DFT results

amorphous SiO2 with 4.1 OH per nm², HfCl4 adsorbed on a full inhibitor layer of butyl(dimethylamino)dimethylsilane (bound by SiMe2(nBu)(NMe2) + H* → SiC6H15* + C2H7N; 2.1 per nm²), less one molecule per cell,, 1.45 nm² cell by optB88-vdW//r²SCAN+rVV10 (remark: not checked against measurements; one patch of a glass that a learned potential made; the slab has a lower form) → molecular E_ads, negative for exothermic adsorption -1.03 eV